{"formula": "near-interface hydrogen interstitial in SiO2/Si(001) model 2", "case": "7.3 Å into the Si from interface 1, bonded to 2 Si at charge +1, bonded to 1 Si at charge -1, Fermi level at the VBM of Si, against H2 molecules", "xc": "HSE06 hybrid DFT", "remark": "one site in one model; not checked against measurements", "formation energy (charge +1) [eV]": 0.85, "formation energy (charge 0) [eV]": 1.80}
{"formula": "a free-standing (010) film of 6 cation layers cut from polar orthorhombic (Pca21) HfO2", "case": "polar axis c, at +1.5% biaxial strain, bare", "xc": "one-shot HSE06 on r2SCAN+rVV10 orbitals and geometries", "remark": "not checked against measurements; it may have no barrier to the lower form; only metastable; the k-mesh can miss a band edge", "ionisation energy (mean of both faces) [eV]": 8.18, "electron affinity (mean of both faces) [eV]": 2.77, "calculated band gap (counting any surface states) [eV]": 5.40}
{"formula": "gaseous ZrCp(NMe2)2", "case": "name: (cyclopentadienyl)bis(dimethylamido)zirconium", "xc": "ωB97X-D3(BJ)", "N-Zr-N angle [degrees]": 117}
{"formula": "amorphous hydrogenated silicon carbonitride (a-SiCN:H) containing 39 at.% hydrogen (Si36N22C28H54 model)", "case": "reaction Si-N + NH3 → Si-NH2 + H-N of one molecule with one Si-N bond, attack at Si bearing 2 N and 2 C, one 1.72 Å bond chosen as representative, leaving N attached to 3 Si with its other bonds 113° and 121° from it", "xc": "r2SCAN+rVV10", "remark": "the glass is a bond-switching model; other bonds change too; the attacked bond doesn't fully break", "zero-point correction to the reaction energy (from the free gas and the empty glass) [eV]": 0.12}
{"formula": "H/Si(110) surface, H-covered everywhere but the reaction site", "case": "reaction AsH2C(CH3)3(g) → AsHC(CH3)3* + H* (dissociative adsorption) at two bonded surface atoms (bare Si and bare Si), cell cross-section 1.25 nm² parallel to the surface", "xc": "rev-vdW-DF2//r2SCAN+rVV10", "remark": "not checked against measurements", "adsorption energy before reaction (negative if bound) [eV]": -1.08, "reaction energy (from the separated reactants to the product) [eV]": -2.12, "reaction energy (from the separated reactants to the product, at the best site found) [eV]": -2.48}
{"formula": "gaseous Hf(MeCp)(NMe2)⁻", "case": "doublet, anion of: (dimethylamido)(methylcyclopentadienyl)hafnium", "xc": "r2SCAN-D4//ωB97X-D3(BJ)", "electronic energy of the quartet relative to the doublet [eV]": 0.23}
{"formula": "an isolated pair of neutral Xe and Bi atoms", "case": "lowest electronic state found, head-on collision, by centre-of-mass energy", "xc": "scalar-relativistic PBE0", "remark": "not checked against measurements", "distance of closest approach (at 300 eV) [Å]": 1.070, "distance of closest approach (at 1000 eV) [Å]": 0.798, "distance of closest approach (at 3000 eV) [Å]": 0.583}
{"formula": "freestanding ZnO thin film with (10-10) orientation and 6 cation layers derived from the wurtzite structure (P63mc)", "case": "2×1 supercell, 3 HF adsorbed on each surface per 34 Å² cell", "xc": "r2SCAN+rVV10", "remark": "not checked against measurements", "mean bond length of F bound to 1 cation (at the surface) [Å]": 1.95, "mean Bader charge of F bound to 1 cation (at the surface) [e]": -0.77, "mean bond length of F bound to 2 cations (at the surface) [Å]": 2.01, "mean Bader charge of F bound to 2 cations (at the surface) [e]": -0.77, "mean bond length of F bound to 3 cations (at the surface) [Å]": 2.02, "mean Bader charge of F bound to 3 cations (at the surface) [e]": -0.77}
{"formula": "hydroxylated α-Al2O3(0001) (15.3 bridging OH/nm²)", "case": "band of the O-C stretch of CH3 bonded to O (mixed with the rock of CH3 bonded to O; the higher in wavenumber of 2 such; one mode per cell) at the reacting site after the step O-H* + Hf(OMe)4 → O-Hf(OMe)3* + MeOH, cell covering 1.4 square nanometres", "xc": "DFT (PBEsol)", "remark": "such values missed their lab check in r2SCAN+rVV10; the product may have lower forms", "harmonic wavenumber [cm-1]": 1190}
{"formula": "SiHBr3 adspecies on the Si termination of tetragonal MoSi2(112)", "xc": "detailed balance with unit sticking on rev-vdW-DF2", "remark": "this method missed its lab check on binding energies", "log10 of the desorption rate constant in s⁻¹ (200 °C)": 12.0, "log10 of the desorption rate constant in s⁻¹ (300 °C)": 12.8, "log10 of the desorption rate constant in s⁻¹ (400 °C)": 13.2}
{"formula": "bare W(110)", "case": "reaction [C3H8N]* + Hf(NMe2)4 → NMe2* + [C3H8N]Hf(NMe2)3* (Hf(NMe2)4 = tetrakis(dimethylamido)hafnium) at a full inhibitor layer of trimethylamine (bound by NMe3 → C3H8N* + ½ H2; 3.4 per nm²), 1.48 nm² cell", "xc": "optB88-vdW//r2SCAN+rVV10", "remark": "not checked against measurements; a structure isn't fully relaxed; from a constrained structure, not a true saddle", "transition-state energy (relative to the separated reactants) [eV]": 1.75, "activation barrier (from the adsorbed state) [eV]": 2.61}
{"formula": "β-Si3N4", "sg": "P63/m", "case": "C on N's site next to Ge on Si's site, charge 0, spin 1/2, on the N site with 3 Si at a mean 1.73 Å, about Cs symmetry, nucleus: N with 3 Si at 1.74 to 1.75 Å, 2.84 Å from the atom with the most spin, mean of 2 alike", "xc": "r2SCAN on HSE06 geometries", "remark": "in a test radical the isotropic part was over 25% off the all-electron value", "isotropic ¹⁴N hyperfine coupling a [MHz]": 9.08, "axial ¹⁴N hyperfine coupling b (A∥ = a + 2b) [MHz]": 3.81}
{"formula": "TiN (100), bare", "case": "TiCl4 adsorbed on a full inhibitor layer of acetic acid (bound by AcOH → C2H3O2* + ½ H2; 5.6 per nm²), less one molecule per cell,, in-plane cell area 1.78 nm², pressure of the gas 10 Pa", "xc": "transition-state theory on r2SCAN+rVV10", "remark": "not checked against measurements; with estimated vibrations", "log10 of the equilibrium fractional coverage by the intact molecule, ignoring reactions (250 °C)": 0.0}
{"formula": "reaction Zn(Me-amd)* → Zn* + Me-amd* on Rh(111)", "case": "Me-amd: N,N'-dimethylacetamidinate", "xc": "r2SCAN+rVV10//rev-vdW-DF2", "remark": "the same calculation in rev-vdW-DF2 missed its lab check; the slab's lower magnetic state isn't used", "activation barrier from the adsorbed reactant [eV]": 0.07}
{"formula": "surface dissociation step Al(C2H5)2F* + * → Al(C2H5)2* + F* on Al/Ni-terminated NiAl(110)", "xc": "harmonic transition-state theory on rev-vdW-DF2", "remark": "this method missed its lab check on barriers", "log10 of the forward rate constant in s⁻¹ (200 °C)": 7.9, "log10 of the forward rate constant in s⁻¹ (300 °C)": 8.8, "log10 of the forward rate constant in s⁻¹ (400 °C)": 9.5, "log10 of the backward rate constant in s⁻¹ (300 °C, per site at unit coverages)": 12.7, "log10 of the reaction probability per collision from the gas (300 °C)": 0.0}
{"formula": "gaseous Ga(NMe2)2⁻", "case": "singlet, anion of: bis(dimethylamido)gallium", "xc": "ωB97X-D3(BJ)", "zero-point energy [eV]": 4.379}
{"formula": "gaseous Si(OMe)(OEt)", "case": "name: ethoxo(methoxo)silicon", "xc": "ωB97X-D3(BJ)", "zero-point energy [eV]": 3.114}
{"formula": "2H-AlN", "case": "H substituting for N", "xc": "HSE06 hybrid DFT", "distance from the H atom to its nearest neighbour, Al (charge +2) [Å]": 2.03, "displacement of the H atom from the lattice site (charge +2) [Å]": 0.14, "distance from the H atom to its nearest neighbour, Al (charge 0) [Å]": 1.64, "displacement of the H atom from the lattice site (charge 0) [Å]": 1.76, "distance from the H atom to its nearest neighbour, Al (charge -1) [Å]": 1.71, "displacement of the H atom from the lattice site (charge -1) [Å]": 1.39}
{"formula": "Sc-doped wurtzite AlN with Sc on 25% of cation sites", "case": "(0001) film, +3% biaxial strain, one Al36Sc12N48 SQS, single-domain", "xc": "r2SCAN meta-GGA", "remark": "not checked against measurements", "piezoelectric constant d33,f of a clamped film (along its normal) [pm/V]": 17.44}
{"formula": "coherent epitaxial film of In0.5Ga0.5As on the (001) surface of InP", "case": "mean line of the regular As atoms inside the In0.5Ga0.5As in a stack", "xc": "PBEsol ΔSCF on HSE06 geometries", "remark": "one small model of the interface; the alloy is an ordered stand-in", "difference of the As 3d binding energy from that of gaseous AsH3 (the solid's counted from the valence band maximum of In0.5Ga0.5As, and the gas's from the vacuum level) [eV]": -8.05}
{"formula": "C2H5* dissociation to C2H4* + H* at the (111) surface of copper", "xc": "optB88-vdW//rev-vdW-DF2", "remark": "not checked against measurements", "reaction energy (each species adsorbed separately) [eV]": 0.12}
{"formula": "otherwise H-saturated Ge(001)(2×1)", "case": "reaction C2H2(g) → C2H2* (addition to dangling bonds; one C atom bonds to each site) at the two atoms of one dimer (bare Ge and bare Ge), cell cross-section 2.56 nm² parallel to the surface", "xc": "r2SCAN+rVV10", "zero-point correction to the activation barrier (from the adsorbed state) [eV]": -0.02, "zero-point correction to the transition-state energy (relative to the separated reactants) [eV]": 0.00, "zero-point correction to the adsorption energy before reaction [eV]": 0.02, "zero-point correction to the reaction energy (from the separated reactants to the product) [eV]": 0.12}
{"formula": "the gas-phase dissociative electron attachment e⁻ + Zn(SiH3) → Zn + SiH3⁻", "xc": "r2SCAN-D4//ωB97X-D3(BJ)", "remark": "not checked against measurements", "thermochemical threshold energy at 0 K [eV]": -0.58}
{"formula": "reaction ScCp2Cl(g) + 2 [Al(N(CH3)2)3]2(g) → Al3Sc(s) + AlCl(g) + 12 CH3NCH2(g) + 5 C2H2(g) + 6 H2(g)", "xc": "ωB97M-V with measured sublimation enthalpies and rev-vdW-DF2's formation energy of the solid", "remark": "this method missed its lab check", "reaction enthalpy at 298 K [eV]": 33.56}
{"formula": "monoclinic hafnium zirconium oxide HfZrO4", "sg": "Pc, No. 7", "case": "complex of H at an interstitial site and an O vacancy defect, polar orthorhombic phase, Hf and Zr in alternate (001) planes, charge -1, on the O site with 2 Hf at 2.13 to 2.25 Å and 2 Zr at 2.13 to 2.26 Å, atom: O with 1 Hf at 2.10 Å and 2 Zr at 2.14 to 2.15 Å, 4.2 Å from the defect", "xc": "r2SCAN ΔSCF", "remark": "such values missed their lab check", "core-level O 1s binding-energy shift (relative to the same site in the perfect crystal) [eV]": -0.43, "core-level O 1s binding-energy shift (relative to the mean over O's sites in the perfect crystal) [eV]": -0.65, "initial-state part of the O 1s shift (relative to the same site in the perfect crystal) [eV]": -0.32, "final-state (screening) part of the O 1s shift (relative to the same site in the perfect crystal) [eV]": -0.11}
{"formula": "amorphous oxide with a metal composition of In:Ga:Zn = 5:1:6", "case": "metal atom (of those within 4 Å) whose 1s level changes most at interstitial H (charge +1)", "xc": "LAK ΔSCF on r2SCAN geometries", "remark": "not checked against measurements; a learned potential made the glass; without the cell's charged background, about 0.2 eV higher per unit of positive charge; some sites include a lasting rearrangement of the glass", "core-level In 3d binding-energy shift (relative to its element's mean in the defect-free film, mean over 8 sites where that is In) [eV]": 0.42, "core-level In 3d binding-energy shift (relative to its element's mean in the defect-free film, lowest of 8 sites where that is In) [eV]": 0.08, "core-level In 3d binding-energy shift (relative to its element's mean in the defect-free film, highest of 8 sites where that is In) [eV]": 0.97, "core-level Zn 2p binding-energy shift (relative to its element's mean in the defect-free film, mean over 8 sites where that is Zn) [eV]": 0.17, "core-level Zn 2p binding-energy shift (relative to its element's mean in the defect-free film, lowest of 8 sites where that is Zn) [eV]": -0.58, "core-level Zn 2p binding-energy shift (relative to its element's mean in the defect-free film, highest of 8 sites where that is Zn) [eV]": 0.61}
{"formula": "the gas-phase dissociative ionization e⁻ + OsI → Os + I⁺ + 2 e⁻", "xc": "B2GP-PLYP-D3(BJ)//ωB97X-D3(BJ)", "remark": "not checked against measurements; includes a large, rough spin-orbit shift", "thermochemical threshold energy at 0 K [eV]": 12.68}
{"formula": "TiO2:Al (α-PbO2 structure, 2 Al_Ti and 1 V_O in the 8-f.u. cell)", "case": "stress-free P1 structure, lowest-energy arrangement identified", "xc": "r2SCAN+rVV10", "remark": "not checked against measurements; a lower form of the α-PbO2-type cell exists; the α-PbO2-type cell's phonons weren't tested", "shortest lattice constant [Å]": 4.506, "middle lattice constant [Å]": 4.872, "longest lattice constant [Å]": 5.449, "volume per formula unit [Å³]": 29.87, "largest displacement from an ideal site [Å]": 0.42}
{"formula": "anatase TiO2 with 1 In for Ti and 1 F for O in 8 formula units", "case": "lowest arrangement found, stress-free, space group Cmm2", "xc": "DFT-LDA", "remark": "not checked against measurements", "calculated band gap [eV]": 2.09}
{"formula": "bcc Mo(100) roughened by 0.75 monolayer of its own atoms on random lattice sites", "case": "mean value from 2 model surfaces, 159 Å² per periodic surface cell", "xc": "LAK + Boltzmann transport", "remark": "the same calculation in r2SCAN missed its lab check; the bare face reconstructs in this cell", "diffuseness 1 - p of electron scattering (share of drift momentum lost, 0 if specular)": 0.838, "added resistivity times thickness per surface of a thick film [μΩ cm nm]": 11.27}
{"formula": "B_Ru defect 0.7 Å below the Ru(10-10) surface", "xc": "r2SCAN+rVV10 on rescaled rev-vdW-DF2 geometries", "remark": "the same calculation in rev-vdW-DF2 missed its lab check on pure metals", "substitution energy (B taken from gaseous BH3 minus 3/2 H2, Ru returned to solid Ru) [eV]": -0.23, "segregation energy (from the like site 4.6 Å deep, negative if this site is favored) [eV]": -1.28}
{"formula": "NH4⁺-assisted cleavage by F⁻ of the Ge–Si bond in a Ge(SiH3)(OH)2-SiH3 cluster representing SiGe in water", "case": "3 additional explicit water molecules, 1 M preassociated etchant, associative pathway", "xc": "r2SCAN-D4/SMD//B3LYP-D4", "remark": "this method missed its lab check; ωB97M-V's barriers for Ge and SiGe are far above those from measured etch rates", "Gibbs energy barrier at 25 °C (largest rise from the reactants or any minimum reached first) [kJ/mol]": 125.1, "log10 of the Eyring rate per bond in s⁻¹ (25 °C, 1 mol/L of preassociated etchant)": -9.1}